Calculated properties

## Pt-Al-Ga compound PtAl4Ga (space group P4/mmm, tetragonal), using the PtAl4Si cell parameters
r2SCAN+SOC results
density of electronic states g(E) within roughly 0.2 eV on either side of the Fermi level: 0.239 states/eV per atom